Calculated properties

## Ga$_{2}$F$_{3}$ [C2/m], 4 GPa
DFT-HSE06 results
distance from fluorine to the furthest atom in its first coordination sphere: 2.384 Å
volumetric change: -7.207 %